{"formula": "K2LiScI2Br4", "sg": "I4/m", "case": "-0.75% biaxial strain in the (110) plane", "xc": "r²SCAN", "volume [Å3/atom]": 31.9}
{"formula": "trigonal RuLiF6", "sg": "#149", "case": "+1.2% isotropic strain within the (0001) plane", "xc": "HSE", "magnetic moment per atom [μ_B/atom]": 0.38}
{"formula": "ZrMoN", "sg": "P4/nmm", "xc": "PET-OMat-S (machine-learned potential)", "wavenumber of the lowest-lying optical phonon at the Brillouin zone centre (negative if imaginary) [1/cm]": 127.5}
{"formula": "tetragonal YLiS2", "sg": "#141", "xc": "mTASK", "calculated lowest direct bandgap [eV]": 3.626}
{"formula": "trigonal Al2Au3PdZr2", "sg": "#156", "xc": "EAM (force field)", "remark": "without LO-TO splitting", "highest phonon wavenumber at q = 0 (without LO–TO splitting) [1/cm]": 241}
{"formula": "tetragonal Pt8Co", "sg": "#139", "xc": "r²SCAN", "remark": "without LO-TO splitting", "highest phonon wavenumber at q = 0 (without LO–TO splitting) [1/cm]": 188}
{"formula": "orthorhombic PtPdW", "sg": "#63", "case": "+3.6% isotropic strain within the (100) plane", "xc": "HSEsol", "N(E) within ~0.2 eV of E_F [states/eV per atom]": 0.499, "strain energy [meV per atom]": 70.16, "average in-plane normal stress (+ tensile, − compressive) [GPa]": 20.20}
{"formula": "tetragonal BiNi6V", "sg": "#123", "case": "(001) biaxial strain, ε_∥ = -3%, ε_⊥ = 0", "xc": "r²SCAN", "strain energy [meV per atom]": 31.13, "average in-plane normal stress (+ tensile, − compressive) [GPa]": -14.87}